Computed values

amorphous Ga-Zn mixed oxide with a molar Ga-to-Zn ratio of 1:2, O atom (neighbours Ga at 1.85 Å (which has 4 O), Zn at 1.93 Å (4 O), Zn at 1.94 Å (4 O)), non-defective cell, melt-quench realization 7, spectrum broadened by 1 eV, photon energies calibrated using the experimental ZnO peak; r2SCAN with half a core hole (remark: not checked against measurements; a learned potential made the glass); O K-edge absorption cross section at the 1st of 2 peaks 1.34 Mb; O K-edge XAS peak cross-section (peak 2 of 2) 0.61 Mb
non-crystalline In–Ga–Zn oxide with [In]:[Ga]:[Zn] = 3:2:1, O atom (neighbours In at 2.08 Å (which has 4 O), In at 2.10 Å (6 O), In at 2.11 Å (5 O), In at 2.23 Å (6 O); 2.82 Å from the defect) at an O vacancy (charge +2; the missing O was bonded to 4 In; nearest metals In at 2.4 Å, In at 2.6 Å, In at 2.6 Å, In at 2.7 Å and Ga at 3.8 Å), broadened by 1 eV, energy scale aligned to the experimental peak of ZnO; LAK with a full core hole on r2SCAN geometries (remark: not checked against measurements; a learned potential made the glass); O K-edge absorption cross section at the 1st of 4 peaks 0.78 Mb; O K-edge XAS peak cross-section (peak 2 of 4) 0.84 Mb; σ_abs at the 3rd of 4 O K-edge peaks 0.79 Mb; σ_peak (O K-edge, peak 4 of 4) 0.68 Mb
amorphous In-Ga-Zn oxide (In:Ga:Zn = 2:3:1), O atom (neighbours Ga at 1.78 Å (which has 4 O), In at 2.05 Å (5 O), In at 2.18 Å (6 O)), defect-free, quenched sample 5, 1 eV broadening, energy scale calibrated to ZnO's measured peak; LAK with a full core hole on r2SCAN geometries (remark: not checked against measurements; a learned potential made the glass); O K-edge absorption cross section at the 1st of 3 peaks 1.02 Mb; O K-edge XAS peak cross-section (peak 2 of 3) 0.70 Mb; σ_abs at the 3rd of 3 O K-edge peaks 0.61 Mb
non-crystalline In–Ga–Zn oxide with [In]:[Ga]:[Zn] = 1:4:1, O atom (of a hydroxyl; neighbours Ga at 1.97 Å (which has 4 O), Ga at 1.97 Å (5 O); H at 0.983 Å; 0.98 Å from the defect) at interstitial H (charge +1; as a hydroxyl; nearest metals Ga at 2.4 Å, Ga at 2.4 Å, Ga at 2.7 Å, In at 3.1 Å and Ga at 3.1 Å), broadened by 1 eV, energy scale aligned to the experimental peak of ZnO; r2SCAN with half a core hole (remark: not checked against measurements; a learned potential made the glass); O K-edge absorption cross section at the 1st of 2 peaks 1.61 Mb; O K-edge XAS peak cross-section (peak 2 of 2) 0.54 Mb